CuAlSTe (I2₁2₁2₁, No. 24) by PBEsol -> shear modulus (Hill average) 28.40 GPa, Young's modulus (Hill average) 75.09 GPa, Poisson's ratio (Hill average) 0.322, longitudinal speed of sound in a polycrystal 4.809 km/s, transverse speed of sound in a polycrystal 2.463 km/s
K₂AgOBr (P4/mmm, No. 123) by GAM -> shear modulus (Hill average) 14.19 GPa, Young's modulus (Hill average) 36.01 GPa, elastic constant C11 38.62 GPa, elastic constant C12 12.06 GPa, elastic constant C13 14.15 GPa
MgBeSi2As4 (I-4) by PET-MAD-S 1.6 (machine-learned potential) -> shear modulus (Hill average) 40.99 GPa, Young's modulus (Hill average) 102.3 GPa, elastic constant C11 104.1 GPa, elastic constant C12 47.95 GPa, elastic constant C13 50.01 GPa, elastic constant C33 103.6 GPa
ordered CdBr₁.₂₅Cl₀.₇₅ (Pm, No. 6) by PET-OMAD-S+D3(BJ) (machine-learned potential) -> shear modulus (Hill average) 11.41 GPa, Young's modulus (Hill average) 29.65 GPa, highest zone-centre vibration of the computed cell 219.1 cm⁻¹, energy of mixing from CdBr2 and CdCl2 in the R-3m structure 2.893 meV/atom, Poisson's ratio (Hill average) 0.299
V₂PtSi₂ (Immm, No. 71) by PET-OMat-S (machine-learned potential) -> shear modulus (Hill average) 73.73 GPa, Young's modulus (Hill average) 194.7 GPa, Poisson's ratio (Hill average) 0.320, longitudinal speed of sound in a polycrystal 5.759 km/s, transverse speed of sound in a polycrystal 2.963 km/s, elastic Debye temperature 410.2 K
Ag₂CdSnSe₂S₂ (Pm, No. 6) by LDA -> shear modulus (Hill average) 12.55 GPa, Young's modulus (Hill average) 35.14 GPa, highest zone-centre vibration of the computed cell 295.3 cm⁻¹, energy of mixing from Ag2CdSnS4 and Ag2CdSnSe4 in the Pm structure 10.67 meV/atom, Poisson's ratio (Hill average) 0.400, longitudinal speed of sound in a polycrystal 3.675 km/s
CrNi₄ (I4/m, No. 87) by PET-OMat-S (machine-learned potential) -> shear modulus (Hill average) 104.1 GPa, Young's modulus (Hill average) 267.4 GPa, elastic constant C11 323.6 GPa, elastic constant C12 135.4 GPa, elastic constant C13 164.6 GPa, elastic constant C33 282.9 GPa
PtTeO₄ (I-4, No. 82) by MACE-MPA-0 (machine-learned potential) -> shear modulus (Hill average) 15.14 GPa, Young's modulus (Hill average) 39.48 GPa, elastic constant C11 86.05 GPa, elastic constant C12 10.70 GPa, elastic constant C13 24.35 GPa, elastic constant C33 33.78 GPa
Cu₂YBiO₆ (R3, No. 146) by PET-OMat-S (machine-learned potential) -> shear modulus (Hill average) 49.66 GPa, Young's modulus (Hill average) 130.6 GPa, elastic constant C11 219.6 GPa, elastic constant C12 126.3 GPa, elastic constant C13 68.16 GPa, elastic constant C33 143.1 GPa
ordered In₀.₂₅Ga₀.₅Al₀.₂₅As₀.₂₅Sb₀.₇₅ (Cm, No. 8) by PET-OMAD-S+D3(BJ) (machine-learned potential) -> shear modulus (Hill average) 26.03 GPa, Young's modulus (Hill average) 67.52 GPa, highest zone-centre vibration of the computed cell 342.6 cm⁻¹, energy of mixing from Ga3AlAsSb3 and In3AlAsSb3 in the Cm structure -8.856 meV/atom, Poisson's ratio (Hill average) 0.297, Vickers hardness (empirical estimate) 3.931 GPa
Al₆NP₂As₃ (P3m1, No. 156) by PET-OMat-S (machine-learned potential) -> shear modulus (Hill average) 20.88 GPa, Young's modulus (Hill average) 57.54 GPa, elastic constant C11 99.53 GPa, elastic constant C12 85.69 GPa, elastic constant C13 41.77 GPa, elastic constant C33 173.8 GPa
KLiSe (Pnma, No. 62) by PET-OMAD-S (machine-learned potential) -> shear modulus (Hill average) 16.21 GPa, Young's modulus (Hill average) 39.88 GPa, highest zone-centre vibration of the computed cell 331.2 cm⁻¹, Poisson's ratio (Hill average) 0.230, longitudinal speed of sound in a polycrystal 3.929 km/s, transverse speed of sound in a polycrystal 2.326 km/s
CsSbI₆ (R-3m, No. 166) by PBEsol+D3(BJ) -> shear modulus (Hill average) 9.06 GPa, Young's modulus (Hill average) 24.03 GPa, Poisson's ratio (Hill average) 0.326, longitudinal speed of sound in a polycrystal 2.564 km/s, transverse speed of sound in a polycrystal 1.304 km/s, elastic Debye temperature 127.7 K
Co₅In₃ (Im-3m, No. 229) by MACE-MPA-0 (machine-learned potential) -> shear modulus (Hill average) 59.21 GPa, Young's modulus (Hill average) 155.8 GPa, elastic constant C11 176.7 GPa, elastic constant C12 122.7 GPa, elastic constant C44 99.39 GPa, highest zone-centre vibration of the computed cell 249.3 cm⁻¹
ordered Cd₀.₅Hg₀.₅S₀.₂₅Se₀.₇₅ (P3m1, No. 156) by PBEsol -> shear modulus (Hill average) 14.49 GPa, Young's modulus (Hill average) 39.85 GPa, elastic constant C11 73.48 GPa, elastic constant C12 46.26 GPa, elastic constant C13 39.08 GPa, elastic constant C33 84.44 GPa
Nb₂Ir₃Pt₃ (Fmmm, No. 69) by MACE-MPA-0 (machine-learned potential) -> shear modulus (Hill average) 149.6 GPa, Young's modulus (Hill average) 388.6 GPa, highest zone-centre vibration of the computed cell 192.7 cm⁻¹, energy of mixing from NbIr3 and NbPt3 in the Pm-3m structure -14.43 meV/atom, Poisson's ratio (Hill average) 0.298, longitudinal speed of sound in a polycrystal 5.367 km/s